Computed values

We ran PET-OMAD-S (machine-learned potential) on Ta<sub>3</sub>WO<sub>6</sub> (R3, No. 146) and found that its Voigt–Reuss–Hill shear modulus is 103.2 GPa, its aggregate Young's modulus Y (VRH) is 272.9 GPa, its C<sub>11</sub> is 333.6 GPa, its C<sub>12</sub> is 199.8 GPa, its C<sub>13</sub> is 206.0 GPa and its C<sub>33</sub> is 417.5 GPa.
When Cu2HgSnTe4 (I-42m, tetragonal) is calculated with SOGGA, the mean atomic volume is 29 Å³ per atom.
We ran HSE06 on foordite tin niobate (+4.5% biaxial strain in the (001) plane) and found that its theoretical minimum direct band gap is 2.871 eV.
When HfGeO4 (I41/a) is calculated with HSE06, the theoretical energy gap is 6.2 eV.
When Sr<sub>2</sub>Au<sub>3</sub>Ag<sub>4</sub> (Fmmm, No. 69) (+1.5% uniaxial strain along [001], other dimensions held) is calculated with r2SCAN, the N(E) within ~0.2 eV of E<sub>F</sub> is 0.336 states/eV per atom, the elastic strain energy is 1.676 meV atom⁻¹ and the tension-positive uniaxial stress is 1.509 GPa.
When monoclinic Ge5NbSiTi2 (C2) (under an applied pressure of 2 GPa) is calculated with MS-PBEl, the N(E) within ~0.2 eV of E<sub>F</sub> is 0.319 states/eV per atom.
We ran PBEsol on Fe<sub>2</sub>Ni<sub>3</sub>Cu (P4/mmm, No. 123) and found that its lattice parameter a is 2.481 Å, its cell parameter along the c axis is 10.50 Å, its D<sub>calc</sub> is 9.022 g cm⁻³, its average nearest-neighbor distance is 2.465 Å, its shortest Ni–X distance (X in the first shell) is 2.458 Å and its d<sub>max</sub> from Ni to its first coordination shell is 2.498 Å.
We ran LDA on IrNi<sub>4</sub> (I4/mmm, No. 139) and found that its ΔH<sub>f</sub> is 0.1 eV/atom.
When O1-nickel dioxide (-3% uniaxial strain along [0001]) is calculated with HSE06+D3 (remark: doubtful: two programs disagree under rVV10), the cell parameter along the c axis is 4.452 Å.
When C<sub>14</sub>H<sub>14</sub>Cl<sub>2</sub>N<sub>2</sub>OZn (P-1, No. 2) is calculated with rVV10 (remark: doubtful: the cell isn't fully relaxed), the electron effective mass is 5.40 m_e.
We ran PBEsol on PbCd<sub>2</sub>ZnSe<sub>4</sub> (Cm, No. 8) and found that its electron effective mass is 0.21 m_e.
When Pr<sub>2</sub>Fe<sub>2</sub>O<sub>3</sub>Se<sub>2</sub> (I4/mmm, No. 139) is calculated with SOGGA, the N(E) within ~0.2 eV of E<sub>F</sub> is 2.549 states/eV per atom, the spin polarization near E<sub>F</sub> is 73.60 % and the highest spin magnetic moment among all atomic sites is 3.032 μ_B.
When AgCuNiSn (Pmmm, No. 47) is calculated with PET-OMat-S (machine-learned potential), the ΔH<sub>f</sub> is 0.0 eV/atom.
When Ga<sub>4</sub>BP<sub>5</sub> (R3m, No. 160) is calculated with r2SCAN+SOC, the ΔH<sub>f</sub> is -0.4 eV/atom.
When TaMoAuAl<sub>5</sub> (Pmm2, No. 25) is calculated with PET-MAD-S 1.6 (machine-learned potential), the Voigt–Reuss–Hill shear modulus is 92.97 GPa, the aggregate Young's modulus Y (VRH) is 228.3 GPa, the ν<sub>VRH</sub> is 0.228, the longitudinal sound speed in the polycrystalline material is 5.683 km/s, the transverse sound velocity v<sub>t</sub> of the polycrystalline aggregate is 3.373 km/s and the elastic Debye temperature θ<sub>D</sub> is 446.4 K.
When nickel hexachlorostannate (NiSnCl<sub>6</sub>) (R-3, No. 148) is calculated with HSE06, the theoretical energy gap is 3.2 eV.
When Mn23Si6 (Fm-3m) (at 1.5 GPa) is calculated with PBEsol+DMFT, the maximum long-time d-shell magnetic moment in the paramagnetic phase is 3.567 μ_B and the largest instantaneous d-shell magnetic moment is 3.733 μ_B.
When Zr5Te4 (I4/m) (-3% biaxial strain in the (001) plane) is calculated with CHGNet 0.3.0 (machine-learned potential), the elastic strain energy is 9.394 meV atom⁻¹ and the average in-plane stress (tensile positive) is -1.877 GPa.
We ran AM05+SOC on VSe2 (P-3m1) (spins ferromagnetic) and found that its N(E) within ~0.4 eV of E<sub>F</sub> is 0.682 states/eV per atom and its highest spin magnetic moment among all atomic sites is 0.002 μ_B.
When Hf<sub>2</sub>NiSi<sub>2</sub> (C2/m, No. 12) is calculated with LDA, the N(E) within ~0.2 eV of E<sub>F</sub> is 0.550 states/eV per atom.
We ran GLLB-SC on CsHgCoH<sub>6</sub> (P312, No. 149) (at 3 GPa) and found that its hole effective mass (harmonic mean over directions) is 0.976 m_e.
When C<sub>4</sub>H<sub>6</sub>N<sub>6</sub>Se<sub>3</sub> (C2/c, No. 15) is calculated with LDA, the hole effective mass (harmonic mean over directions) is 1.819 m_e.
We ran r2SCAN on NbRu<sub>4</sub>Al<sub>3</sub> (Cmmm, No. 65) (+1.6% biaxial strain in the (100) plane, other dimensions held) and found that its N(E) within ~0.2 eV of E<sub>F</sub> is 0.439 states/eV per atom, its elastic strain energy is 11.61 meV atom⁻¹ and its average in-plane stress (tensile positive) is 8.050 GPa.
When Zr7Rh6 (R-3m) is calculated with r2SCAN, the N(E) within ~0.4 eV of E<sub>F</sub> is 0.794 states/eV per atom.
When V6CrGe (Pm-3) is calculated with SCAN, the mean atomic volume is 13 Å³ per atom.
We ran HLE17 on KAuSe (P4/nmm, No. 129) and found that its theoretical minimum direct band gap is 0.618 eV.
We ran PBEsol on CsKLaBiTe<sub>4</sub> (P2/m, No. 10) and found that its ΔH<sub>f</sub> is -1.0 eV/atom.
We ran PET-OMat-S (machine-learned potential) on In<sub>3</sub>PAs<sub>2</sub> (P-3m1, No. 164) and found that its Voigt–Reuss–Hill shear modulus is 17.68 GPa, its aggregate Young's modulus Y (VRH) is 48.06 GPa, its C<sub>11</sub> is 76.67 GPa, its C<sub>12</sub> is 46.96 GPa, its C<sub>13</sub> is 47.11 GPa and its C<sub>33</sub> is 76.51 GPa.
We ran r2SCAN+rVV10 on CaGeCl<sub>4</sub> (C2/m, No. 12) (on the lattice of CaSnCl4) and found that its hole effective mass (harmonic mean over directions) is 1.318 m_e.
We ran rVV10 on NbSn<sub>4</sub>S<sub>6</sub>Se<sub>4</sub> (P3m1, No. 156) and found that its ΔH<sub>f</sub> is -0.5 eV/atom.
When arsenic monoselenide (AsSe) (C2/c, No. 15) (at 3 GPa) is calculated with rMS-RPBEl (remark: doubtful), the electron effective mass is 0.50 m_e.
We ran TM on Zr6GaSi (P-6m2) and found that its N(E) within ~0.2 eV of E<sub>F</sub> is 0.639 states/eV per atom.